Calculated properties

Formula	Space group	Method	Shear modulus [GPa]	E [GPa]
Fe5 O8 Si1	P2₁/c	r2SCAN+U	64	171
O8 Sr2 Ti3	C2/m	r2SCAN+U	48	128
Ca2 Cd1 N2	I4/mmm	r²SCAN	47	118
BiAlTeCl4	I-4	r²SCAN	6	15
Sr4 Zn1	Cmcm	r²SCAN	7	18
Cr1 La1 O6 Te1	P-31c	r²SCAN	59	157
Br12 Pb7 Te1	R-3	r2SCAN+rVV10	4	10
Ca1 Ge2 Mn2	I4/mmm	r²SCAN	48	116
As2 Cu3 K3	R-3m	r²SCAN	13	34
Ruddlesden–Popper Sr₃Ti₂O₇	I4/mmm	r2SCAN+U	93	232
NiAs-type BeSe	-	r²SCAN	21	60
O1 Sn3 Zr5	P6₃/mcm	r²SCAN	67	172
Ba1 O3 Si1	P2₁/c	r²SCAN	35	90
Ge1 Sc1	Cmcm	r²SCAN	64	158
Ag3 Hf1 Na1 Te4	P-43m	r²SCAN	7	18
Sn1 Ta1 Ti2	Fm-3m	r²SCAN	47	126
Co1 Li2 O24 P6 Ti3	R3	r2SCAN+U	51	131
Ta2PdAl3	P63/mmc	GGA-PBEsol	112	278
Cd5Te4Se	P3m1	r2SCAN+rVV10	13	36
Ac1 Bi1 Li1	P4/nmm	r2SCAN+rVV10	28	69
Na6Hf2O7	C2/c	r²SCAN	59	144
Cu5Au6In	P2/m	r²SCAN	20	57
F6 Li2 Mn1	P4₂/mnm	r2SCAN+U	33	84
BaLa4Cu4FeO13	P4/m	r2SCAN+U	59	156